First-principles data

r²SCAN+U+rVV10 run on tetragonal Br6CsMn3 (space group I4/mmm, tetragonal) finished: cell volume per atom = 32.7 Å³ per atom
r2SCAN meta-GGA run on cubic CsTaF6 (cesium hexafluorotantalate(V)) (space group F-43m, cubic) finished: density ρ = 3.59 g cm⁻³, energy relative to competing phases = 54 meV/atom, cohesive energy of the solid = 5.22 eV/atom
HSE06 hybrid DFT run on rhombohedral Ba3LaSb3 (space group R3c, rhombohedral) finished: computed smallest direct band-gap energy Eg,dir = 1.13 eV
r²SCAN+rVV10 run on orthorhombic ClCrMnTe2 (space group Pnma, orthorhombic) finished: cell volume per atom = 24.5 Å³ per atom
r²SCAN+rVV10 run on CaCuScTe3 (space group Cmcm) finished: cell volume per atom = 26.2 Å³ per atom
GGA-PBE run on cubic AgF8Ru (space group Fd-3m, cubic) finished: largest site-resolved magnetic moment = 1.06 μB, μ_0M_s = 0.08 T, spin polarization ratio at the Fermi energy (absolute value) = 100 %, energy of the lowest non-ferromagnetic order relative to the ferromagnetic state = -2 meV per magnetic atom
GGA-PBE run on rhombohedral SiC (carborundum) (space group R-3, rhombohedral) finished: computed smallest direct band-gap energy Eg,dir = 3.06 eV [experiment: SiC (3C, F-43m): smallest direct gap = 6.0 eV (298 K)]
GGA-PBE run on Cs3BO3 (space group P63/mmc) finished: magnetic moment = 0.00 μB/atom